First-principles data

Calculations on single-layer NbOCl2 with the NbOI2-type structure (biaxial strain ε = -4%, relaxation started from a polar configuration) with DFT (PBEsol) (remark: not checked against measurements; it has no polar well) yield a lattice constant along the metal-oxygen chain axis of 3.714 Å, a lattice constant along the halogen-bridged axis of 6.384 Å, a thickness between its outer atomic planes of 3.91 Å, a metal dimerization (long minus short metal-metal distance across the halogen bridges) of 0.663 Å, a 2D stress along the metal-oxygen chain axis (positive if tensile) of -6.63 N/m and a 2D stress along the halogen-bridged axis (positive if tensile) of -2.95 N/m.

With DFT (PBEsol), we obtain for 1L-NbOI2 (NbOI2-type) (biaxial strain ε = +2%, relaxation started from a polar configuration) (remark: not checked against measurements) a lattice constant along the metal-oxygen chain axis of 3.937 Å, a lattice constant along the halogen-bridged axis of 7.616 Å, a thickness between its outer atomic planes of 4.50 Å, a metal dimerization (long minus short metal-metal distance across the halogen bridges) of 1.264 Å, an in-plane 2D polarization of 146 pC/m and an effective charge of a metal atom over its polar displacement of 9.5 e.

With DFT-LDA, we obtain for single-layer NbOBr2 with the NbOI2-type structure (biaxial strain ε = +4%, relaxation started from a polar configuration) (remark: not checked against measurements) a lattice constant along the metal-oxygen chain axis of 3.966 Å, a lattice constant along the halogen-bridged axis of 7.179 Å, a thickness between its outer atomic planes of 4.07 Å, a metal dimerization (long minus short metal-metal distance across the halogen bridges) of 1.028 Å, an in-plane 2D polarization of 190 pC/m and an effective charge of a metal atom over its polar displacement of 9.1 e.